monoclinic hafnium oxide (111̄) with a cubic MgSe₂ (100) overlayer was studied in r2SCAN+rVV10 with HSE06 band edges, where its valence band lineup (film measured from the substrate) equals 2.44 eV and its conduction band lineup (film measured from the substrate) equals -0.562 eV.
orthorhombic bismuth metasilicate (110) with an α-BaCu₂S₂ (100) overlayer was studied in r2SCAN+rVV10 with HSE06 band edges, where its valence band lineup (film measured from the substrate) equals 2.31 eV and its conduction band lineup (film measured from the substrate) equals 0.604 eV.
Within r2SCAN+rVV10 with HSE06 band edges, tetragonal copper gallium sulfide (110) with a trigonal BaMg₂As₂ (0001) overlayer is found to have a valence band lineup (film measured from the substrate) of 0.150 eV and a conduction band lineup (film measured from the substrate) of -0.460 eV.
R-3c AlF3(10-14) on Amm2 BaTiO3(010) was studied in r2SCAN+rVV10 with HSE06 band edges, where its valence band lineup (film measured from the substrate) equals -4.07 eV and its conduction band lineup (film measured from the substrate) equals 3.16 eV.